DFT results

Calculations on a nitrogen interstitial defect in 4H-SiC (4H polytype, charge 0, spin 1/2, about Cs symmetry, nucleus: C with 4 Si at 1.84 to 1.89 Å, 3.83 Å from the atom with the most spin) with PBEsol on HSE06 geometries yield a ¹³C isotropic hyperfine parameter a_iso of 14.8 MHz, a dipolar ¹³C hyperfine coupling constant T (A∥ = a_iso + 2T) of 1.98 MHz and a N↑ − N↓ in the atom's Voronoi cell of 0.019 electrons.

With transition-state theory with Eckart tunneling on r2SCAN-D4//ωB97X-D3(BJ), we obtain for the gas-phase insertion pathway from SiCl₄ + SiH₂ to SiH₂ClSiCl₃ (remark: the same calculation in ωB97M-V missed its lab check on rates; overstated, as the saddle lies below the reactants; may be far slower at low pressure) a log10 k_HPL at 100 °C (k in cm³/molecule/s) of -10.6, a log10 k_HPL at 200 °C (k in cm³/molecule/s) of -11.1, a log10 k_HPL at 300 °C (k in cm³/molecule/s) of -11.5 and a log10 k_HPL at 400 °C (k in cm³/molecule/s) of -11.7.

Calculations on the reaction of BCl₃ with HCOOH to form BCl₂OCHO and HCl in the gas phase with PW6B95-D3(BJ)//ωB97X-D3(BJ) yield a molar reaction enthalpy ΔrH at T = 298 K of -13.8 kJ mol⁻¹.

Calculations on ferroelectric orthorhombic (Pca2_1) Hf₀.₅Zr₀.₅O₂(001) sandwiched between IrAl(110) electrodes under short-circuit conditions (8 cation planes thick, ordered alloy, CsCl-type IrAl strained to fit the film, abrupt single-domain model, polarization counted from cubic fluorite, polarized from bottom to top, with one O moved from the film's outermost layer into the electrode at the bottom interface, one per 79 Å², neutral cell, planes counted from the interface that the polarization points away from) with r2SCAN+rVV10 (remark: not checked against measurements) yield a DOS at the Fermi level in cation layer 7 of 0.0032 per eV per cation and a DOS at the Fermi level in cation layer 8 of 0.057 per eV per cation.

With RPBE//rev-vdW-DF2, we obtain for the reaction SiClOH* → OH* + SiCl* on Mo/Si-terminated tetragonal MoSi2(110) an activation barrier relative to the adsorbed reactant of 1.07 eV.

Calculations on an N dangling bond (backed by three Ga) near the interface of SiO2 on the polar faces of GaN (0.8 Å into the GaN from interface 2, the N face, (000-1), of GaN against SiO2, total charge 0, reaction: N• + H2 → N-H + H) with RPBE (remark: one path at one site in one model; not checked against measurements) yield an energy of the initial state with respect to the neutral dangling bond plus free H₂ of 0.09 eV, a final-state energy relative to the isolated neutral dangling bond and gas-phase H₂ of -0.09 eV and a ΔE of reaction, isolated reactants to isolated products of -0.15 eV.

Calculations on an ordered monolayer of the thiol C4H10S (R-SH → RS* + H*, R = butyl, H* on a surface anion) on pristine (101) face of TiO₂ in the anatase structure (5.17 molecules/nm², 2 per cell) with r2SCAN+rVV10 on rev-vdW-DF2 geometries (remark: this kind of calculation missed its lab check; such changes were mostly too negative; protons moved, so the layer isn't quite the equation's product) yield a work function change upon coating (vacuum level shift, no band bending) of -1.35 eV.

With rev-vdW-DF2, we obtain for OH adsorbed on Al/Co-terminated CoAl(110) a net Bader charge of the adsorbate of -0.75 e, an adsorption-induced work function change at a coverage of one adsorbate per 0.91 nm² of -0.51 eV and a highest harmonic vibrational frequency of the adsorbate of 3675 cm⁻¹.